First-principles data

Task: estimate the PBE result for Zn₂Al₅ (C2/m, no. 12) (+3% (001) biaxial strain).
Answer: atomic volume 16.9 A^3/atom